Calculated properties

Within HSE06-D3(BJ)//r²SCAN+rVV10, MoO2Cl2 adsorbed on a full inhibitor layer of bis(dimethylamino)dimethylsilane (bound by SiMe2(NMe2)2 + H* → SiC4H12N* + C2H7N; 1.7 per nm²), less one molecule per cell, on amorphous HfO₂ with 6.7 OH/nm² (1.19 nm² cell) (remark: not checked against measurements; includes a rearrangement of the surface; one patch of a glass that a learned potential made) is found to have an adsorption energy of the intact molecule, negative when bound of -1.58 eV.